Simulation summary

baddeleyite-type HfO2, point defect Pd_Hf, charge +2, spin 1, about C1 symmetry, nucleus: O with 3 Hf at 2.06 to 2.12 Å, 4.68 Å from the atom with the most spin; r2SCAN on HSE06 geometries; ¹⁷O CQ: -1.14 MHz; net spin within the atom's Voronoi cell: 0.113 electrons